Crystal; Symmetry; Functional; Remark; Elastic constant C11 [GPa]; Elastic constant C12 [GPa]; Elastic constant C13 [GPa]; Elastic constant C33 [GPa]; Elastic constant C44 [GPa]
Au4GaAl3; P4/mmm; DFT-PBEsol; doubtful: the cell is unstable against strain in DFT; 145.2; 95.86; 114.0; 130.1; -28.84